Computed values

| Formula | System | Theory | Remark | ⁶⁷Zn quadrupole coupling constant (C_Q) [MHz] |
|---|---|---|---|---|
| amorphous InGaZnO4 | Zn atom (bonded to 3 O at 1.89 to 1.93 Å), melt-quench model no. 1, without defects | LAK on r2SCAN geometries | such values missed their lab check; a learned potential made the glass | 51.3 |